{"formula": "a-InGaZnO4 at a low density of 5.53 g/cm³", "case": "O atom (bonded to 1 In, 1 Ga and 1 Zn; 1.62 Å from the defect) at interstitial H (charge +1; as a hydroxyl; nearest metals Zn at 2.5 Å, In at 2.6 Å, In at 2.6 Å, In at 2.7 Å and Ga at 2.9 Å)", "xc": "r2SCAN", "remark": "such values missed their lab check; a learned potential made the glass", "quadrupole coupling C_Q of ¹⁷O [MHz]": 4.75, "field-gradient asymmetry η": 0.47}